Calculated properties

With DFT (LDA), we obtain for CaSn2Te3 (space group P-3m1) (remark: without LO-TO splitting) a highest Γ-point phonon frequency of 190 cm-1.
With r²SCAN+D3(BJ)-ATM, we obtain for trigonal PdV₂BaO₈ (space group P3̄) (remark: without LO-TO splitting) a highest Γ-point phonon frequency of 945 cm-1.
Calculations on trigonal Pt₃SSe₅ (space group P3m1) with r²SCAN+D3(BJ) (remark: without LO-TO splitting) yield a highest Γ-point phonon frequency of 317 cm-1.
Calculations on orthorhombic GaScO₃ (space group Pcca) with r²SCAN+D3(BJ)-ATM (remark: without LO-TO splitting) yield a highest Γ-point phonon frequency of 804 cm-1.
With DFT-PBEsol, we obtain for rhombohedral GaIrCaSi (space group R3m) (remark: without LO-TO splitting) a highest Γ-point phonon frequency of 356 cm-1.
Calculations on MgAcGeBr (space group R-3m) (at 0.5 GPa) with r²SCAN+D3(BJ) (remark: without LO-TO splitting) yield a highest Γ-point phonon frequency of 283 cm-1.
Calculations on rhombohedral In₇P₂As₅ (space group R3m) with PET-OMAD-S (machine-learned potential) (remark: without LO-TO splitting) yield a highest Γ-point phonon frequency of 315 cm-1.
With DFT-PBEsol, we obtain for hexagonal tantalum diboride (space group P6₃/mmc) (remark: without LO-TO splitting) a highest Γ-point phonon frequency of 893 cm-1.
With hybrid DFT (HSE06), we obtain for cubic Cu₃Li (space group Pm3̄m) (remark: without LO-TO splitting) a highest Γ-point phonon frequency of 394 cm-1.
Calculations on K2Li2ZrSe4 (space group C2/m) with DFT (r2SCAN) (remark: without LO-TO splitting) yield a highest Γ-point phonon frequency of 422 cm-1.
With DFT-PBEsol, we obtain for tetragonal GaAu₂BaGe (space group I4̄m2) (ε_biax = -2.25% in the (110) plane) (remark: without LO-TO splitting) a highest Γ-point phonon frequency of 180 cm-1.
With PET-OMat-S (machine-learned potential), we obtain for rhombohedral AlCuSr₂ (space group R3m) (remark: without LO-TO splitting) a highest Γ-point phonon frequency of 243 cm-1.
Calculations on monoclinic Bi₂Sr₂O₂Te₃ (space group C2/m) with DFT-PBEsol (remark: without LO-TO splitting) yield a highest Γ-point phonon frequency of 492 cm-1.
With DFT-PBEsol, we obtain for Rb2SnMg2Te4 (space group C2/m) (remark: without LO-TO splitting) a highest Γ-point phonon frequency of 288 cm-1.
Calculations on cubic AlLa₂Mg (space group Fm3̄m) (lattice parameters set to MgY₂Al values) with DFT (LDA) (remark: without LO-TO splitting) yield a highest Γ-point phonon frequency of 252 cm-1.
Calculations on tetragonal SnAuCu (space group I4/mmm) with DFT-PBEsol (remark: without LO-TO splitting) yield a highest Γ-point phonon frequency of 182 cm-1.